DFT results

Calculations on a (1 0 0) slab of Mo4W2Nb [I4mm, no. 107] (film thickness 6.3 Å) with PET-OMAD-S (machine-learned potential) (remark: doubtful: the cells may differ in a second way, such as a distortion that only some of them made, so their differences needn't come from the stated change) yield a surface energy of 3.66 J/m^2.
Calculations on a (1 1 0) slab of Sn2PbSSe2 [I4/mmm, no. 139] (film thickness 8.9 Å) with LDA (remark: doubtful: it includes the strain energy of another functional's geometry) yield a surface energy of 0.43 J/m^2.
Calculations on a (1 0 0) slab of CaRbCl3 [P4/mbm, no. 127] (film thickness 11.1 Å) with GGA-PBEsol yield a surface energy of 0.26 J/m^2.
Calculations on the (10-10) surface of Ca2LaGa6 [P6/mmm] (6.4 Å film) with GGA-PBEsol yield a surface energy of 1.12 J/m^2.
With r²SCAN, we obtain for a (10-10) slab of NbHg2F6 [P-31m, no. 162] (film thickness 17.3 Å) a surface energy of 0.22 J/m^2.
With LDA, we obtain for the (11-20) surface of BaSiF6 [R-3m] (10.8 Å film) (remark: doubtful: it includes the strain energy of another functional's geometry) a surface energy of 0.51 J/m^2.
With HSE06, we obtain for a (1 0 0) slab of IrTaSr [P4/nmm, no. 129] (film thickness 11.3 Å) (remark: doubtful: it includes the strain energy of another functional's geometry) a surface energy of 1.47 J/m^2.
With HSE06, we obtain for a (11-20) slab of In4Ag2RhBa [R-3m, no. 166] (film thickness 11.5 Å) (remark: doubtful: it includes the strain energy of another functional's geometry) a surface energy of 0.60 J/m^2.
Calculations on a (1 0 0) slab of CuPd2Zr [Pmmn, no. 59] (film thickness 4.6 Å) with HSE06 (remark: doubtful: it includes the strain energy of another functional's geometry) yield a surface energy of 1.48 J/m^2.
Calculations on a (10-10) slab of InRuSc [P-62m, no. 189] (film thickness 17.5 Å) with PET-MAD-S 1.6 (machine-learned potential) yield a surface energy of 1.51 J/m^2.
Calculations on a (1 0 0) slab of InCu2LaGe [P4/nmm, no. 129] (film thickness 8.5 Å) with r²SCAN yield a surface energy of 1.25 J/m^2.
With MACE-MPA-0 (machine-learned potential), we obtain for the (101) surface of Ba4SnP [P4/mmm] (13.7 Å film) a surface energy of 0.22 J/m^2.
With r²SCAN, we obtain for a (1 0 0) slab of MoCuO4-III (film thickness 9.3 Å) (remark: not the ground state) a surface energy of 2.56 J/m^2.
Calculations on the (100) surface of SrBe2PAs [I4mm] (7.4 Å film) with LDA (remark: doubtful: it includes the strain energy of another functional's geometry) yield a surface energy of 0.83 J/m^2.
Calculations on a (10-10) slab of IrBaO3 [P6_3mc, no. 186] (film thickness 4.9 Å) with HSEsol (remark: doubtful: it includes the strain energy of another functional's geometry) yield a surface energy of 0.52 J/m^2.
Calculations on a (1 0 0) slab of Rh5Ge3 [Pbam, no. 55] (film thickness 13.5 Å) with optPBE-vdW (remark: doubtful: it includes the strain energy of another functional's geometry) yield a surface energy of 1.53 J/m^2.
With GGA-PBEsol, we obtain for a (0 1 0) slab of ordered In0.25Al0.75P [Cm, no. 8] (film thickness 7.9 Å) a surface energy of 0.80 J/m^2.
With r2SCAN+SOC, we obtain for a (1 0 0) slab of CuRh2W [I4/mmm, no. 139] (film thickness 5.8 Å) a surface energy of 2.87 J/m^2.
With GGA-PBEsol, we obtain for a (0 1 0) slab of RbSbF3Br [P-1, no. 2] (film thickness 20.4 Å) a surface energy of 0.15 J/m^2.
With HSE03+SOC, we obtain for a (0 1 0) slab of Pt2Ti [Immm, no. 71] (film thickness 5.7 Å) (remark: doubtful: it includes the strain energy of another functional's geometry) a surface energy of 2.71 J/m^2.
With r2SCAN+SOC, we obtain for the (101) surface of Mg4Y5Zn [P4/mmm] (10.8 Å film) (remark: doubtful: it includes the strain energy of another functional's geometry) a surface energy of 1.12 J/m^2.
With CHGNet 0.3.0 (machine-learned potential), we obtain for the (11-20) surface of LaCo2 [P6/mmm] (9.7 Å film) a surface energy of 1.00 J/m^2.
With BEEF-vdW, we obtain for the (110) surface of cubic Cs2NaAlF6 [Fm-3m] (6.1 Å film) (remark: doubtful: it includes the strain energy of another functional's geometry) a surface energy of 0.40 J/m^2.
Calculations on a (10-10) slab of Al3FeZr3Si2 [P-62m, no. 189] (film thickness 17.1 Å) with GGA-PBEsol yield a surface energy of 1.72 J/m^2.